Simulation summary

Formula & Space group & Case & Method & Remark & Result \\
\hline
Na3HgF6 & #146 & In replacing Hg (In_{Hg}), 1/4 substitution & r2SCAN+D3(BJ)+SOC & doubtful: it includes the strain energy of another functional's geometry & ΔE_sub -6.75 eV \\
Ir4CoAl5 & P4/mmm & Cu substituting for Co, 1 in 4 & r²SCAN & - & ΔE_sub 0.80 eV \\
Ga2Al2P3Sb & #38 & neutral P monovacancy (V_{P}) (site 2 of 2), 32 atoms per supercell & r²SCAN & - & net magnetic moment of the simulation cell (spin only) 1 μB; max. atomic spin moment m_s 0.111 μB \\
TiTa6W5 & #71 & neutral Ta monovacancy (V_{Ta}) (next to 1 Ti and 7 W), 24 atoms per supercell & MS1 & - & density of states N(E) averaged over approximately E_F ± 0.4 eV 0.941 states/eV per atom \\
PbN2S2 & #19 & Cl replacing S (Cl_{S}) (1-fold site), 1/16 substitution & HSE & doubtful: it includes the strain energy of another functional's geometry & ΔE_sub 1.29 eV \\
ytterbium oxysulfide & #164 & - & r²SCAN & - & onset of the high-absorption region (α ≥ 10/μm) 5.084 eV; spectral reflectance at 589 nm 15.04 %; refractive index at 589 nm 2.267; k (589 nm) 0.000; refractive index at 193 nm 2.836; k (193 nm) 0.909 \\
Ti4As3 & #220 & neutral Ti monovacancy (V_{Ti}), 28 atoms per supercell & GGA-PBEsol & - & density of states N(E) averaged over approximately E_F ± 0.4 eV 0.727 states/eV per atom \\
Ga3P2As & #156 & Ge replacing Ga (Ge_{Ga}) (site 4 of 6), 1/18 substitution & GGA-PBEsol & - & ΔE_sub 1.40 eV \\
tetradymite-type Sb2SeTe2 & R-3m & Ge substituting for Sb, 1 in 14 & HSE06+D3(BJ) & doubtful: it includes the strain energy of another functional's geometry & ΔE_sub 0.40 eV \\
Na2ScSbTe4 & #10 & neutral Na monovacancy (V_{Na}) (site 1 of 2), 32 atoms per supercell & HSE & - & theoretical maximum gap around the Fermi energy 1.300 eV; theoretical energy separation between the highest filled and lowest empty states 0.000 eV \\
A15 Ti3Au & - & W replacing Au (W_{Au}), 1/8 substitution & PBEsol+DMFT & - & maximum long-time d-shell magnetic moment in the paramagnetic phase 0.246 μB; max. d-shell μ_inst 1.669 μB \\
MgZr2In & #123 & - & HSE & - & atomic volume 21.8 Å³ per atom \\